{"formula": "CoPtNiAl", "sg": "R3m", "case": "(11-20)-oriented surface, 4.0 Å film", "xc": "PBEsol+SOC", "magnetic moment [μB/atom]": 0.53}
{"formula": "MnAsSe4", "sg": "C2/m", "xc": "HSE06", "magnetic moment [μB/atom]": 0.39}
{"formula": "CrN2", "sg": "P-6m2", "case": "(11-20) surface, 5.4 Å film", "xc": "r2SCAN", "remark": "doubtful", "magnetic moment [μB/atom]": 0.33}
{"formula": "FeCo5", "sg": "P4/mmm", "case": "(101)-oriented surface, 14.3 Å film", "xc": "HSE12", "magnetic moment [μB/atom]": 2.13}
{"formula": "SrMn2Ge2", "sg": "Fmmm", "xc": "PBEsol+SOC", "remark": "doubtful: the result may owe much to the strain of another method's geometry", "magnetic moment [μB/atom]": 1.31}
{"formula": "MnFe2Ni2", "sg": "C2/m", "xc": "r2SCAN", "magnetic moment [μB/atom]": 2.10}
{"formula": "CsCl-type SmRh", "xc": "LDA", "magnetic moment [μB/atom]": 2.70}
{"formula": "FeCo3Sn4", "sg": "Im-3m", "xc": "r2SCAN", "magnetic moment [μB/atom]": 0.46}
{"formula": "RhNi3", "sg": "Pm-3m", "case": "(111) surface, 4.1 Å film", "xc": "HSEsol", "magnetic moment [μB/atom]": 0.97}
{"formula": "Ba4MgCuGe4O14", "sg": "P-4", "xc": "HSE06", "magnetic moment [μB/atom]": 0.04}
{"formula": "CoPt2Cu", "case": "(110) film, about 8 Å thick", "xc": "vdW-DF2", "magnetic moment [μB/atom]": 0.63}
{"formula": "MnSiGe", "sg": "Fmm2", "xc": "MS0", "magnetic moment [μB/atom]": 0.33}
{"formula": "MnCuGa", "sg": "P63/mmc", "case": "(10-10) surface, 10.6 Å film", "xc": "HSE06", "magnetic moment [μB/atom]": 1.32}
{"formula": "NpO2F2", "sg": "R-3m", "xc": "r2SCAN+D3(BJ)", "magnetic moment [μB/atom]": 0.20}
{"formula": "HfTiNbMn3", "sg": "I4/mmm", "xc": "LDA", "magnetic moment [μB/atom]": 0.19}
{"formula": "Sr2TiRuO6", "sg": "Fm-3m", "xc": "HSE06", "magnetic moment [μB/atom]": 0.20}
{"formula": "Nb2Co7", "sg": "C2/m", "case": "(001) surface, 17.5 Å film", "xc": "r2SCAN", "remark": "doubtful", "magnetic moment [μB/atom]": 1.07}
{"formula": "RuIr2Co2", "sg": "P-3m1", "case": "(10-10)-oriented surface, 4.6 Å film", "xc": "PBEsol", "magnetic moment [μB/atom]": 0.74}
{"formula": "Co4Ni2Zn2C", "sg": "P4/mmm", "xc": "optPBE-vdW", "magnetic moment [μB/atom]": 0.42}
{"formula": "V2FePt6", "sg": "P-62m", "case": "(10-10) surface, 19.1 Å film", "xc": "r2SCAN", "remark": "not the ground state", "magnetic moment [μB/atom]": 0.53}
{"formula": "HfMoWO9", "sg": "P4mm", "xc": "r2SCAN", "remark": "doubtful: two programs disagree under PBEsol", "magnetic moment [μB/atom]": 0.17}
{"formula": "Co3Ga", "sg": "I4/mmm", "case": "(100) surface, 7.2 Å film", "xc": "r2SCAN", "magnetic moment [μB/atom]": 1.30}
{"formula": "orthorhombic YNiO3", "case": "(001)-oriented surface, 10.3 Å film", "xc": "PBEsol", "magnetic moment [μB/atom]": 0.16}
{"formula": "Ti2WCo3Ge3", "sg": "Amm2", "xc": "r2SCAN", "magnetic moment [μB/atom]": 0.18}
{"formula": "Y2Mn3NiSi4", "sg": "P-4m2", "xc": "r2SCAN", "magnetic moment [μB/atom]": 0.83}
{"formula": "FeCo2Ge2", "sg": "Pmma", "xc": "OFR2", "magnetic moment [μB/atom]": 0.56}
{"formula": "MnPd", "sg": "P4/mmm", "xc": "PBEsol", "remark": "not the ground state", "magnetic moment [μB/atom]": 2.18}
{"formula": "CuMoO4-III", "sg": "P-1", "case": "(010) surface, 4.8 Å film", "xc": "HSE06", "remark": "not the ground state; doubtful: two programs disagree under PBEsol", "magnetic moment [μB/atom]": 0.17}
{"formula": "Ta2Nb2CrN5", "sg": "I4mm", "case": "(110)-oriented surface, 8.6 Å film", "xc": "r2SCAN+rVV10", "remark": "not the ground state", "magnetic moment [μB/atom]": 0.27}
{"formula": "BaLaCo2O5", "sg": "P4/mmm", "xc": "PBEsol", "magnetic moment [μB/atom]": 0.40}
{"formula": "MnSnSe4", "sg": "C2/m", "case": "sheet, 1 layer", "xc": "HSE06", "magnetic moment [μB/atom]": 0.50}
{"formula": "MgPt2Ni", "sg": "I4/mmm", "case": "(100)-oriented surface, 5.9 Å film", "xc": "r2SCAN", "magnetic moment [μB/atom]": 0.32}